The (001) surface of CaIrGe3 (I4mm) (Ca termination above Ge) was studied in DFT-r2SCAN, where its electron work function equals 2.7 eV.
Within DFT-r2SCAN, the (010) surface of Ti2VC2 (C2/m) (Ti2VC2 termination above Ti2VC2) is found to have a mean in-plane tensile surface stress of 2.1 N/m.
Within DFT-HSE06, the (101) surface of Ba2Cu2CoO2S2 (I4/mmm) (ending in S over Cu, from the bulk band edges) is found to have a CBM depth below vacuum of 1.7 eV.
Within r2SCAN with HSE06 band edges, Al on In's site in InAlN2 (I-42d) (in equilibrium with the phases into which the crystal would decompose) is found to have a defect formation energy ΔH_D,q (q = +2, E_F = E_V) of 1.08 eV and a defect formation energy ΔH_D,q (q = 0, E_F = E_V) of 0.35 eV.
Within DFT-HSE06, N incorporated on the O sublattice next to N incorporated on the O sublattice (NO–NO) in quartz-type germania (remark: shallow levels aren't counted) is found to have a most negative stable charge state of -2 e.
Al on Zr's site next to Mg on Hf's site in HfZrO4 (Pc) (an ordered alloy) was studied in DFT-HSE06 (remark: the host may rearrange around Al_Zr–Mg_Hf(0); Al_Zr–Mg_Hf can rearrange into a lower defect), where its total spin moment for q = 0 equals 1 μ_B.
As incorporated on the Te sublattice (AsTe) in TiGeTe6 (C2/m) (crystallographic site 4i, (x, y, z) = (0.35, 0, 0.98)) was studied in DFT-HSE06, where its acceptor ionization energy (0/1−) equals 0.00 eV and its (0/1−) thermodynamic transition level below the conduction band edge equals 0.56 eV.
The (01-12) surface of Y2Mg17 (R-3m) (half a plane of Mg termination above 3 Mg and 3 Mg) was studied in DFT-r2SCAN, where its surface formation energy equals 0.9 J m⁻².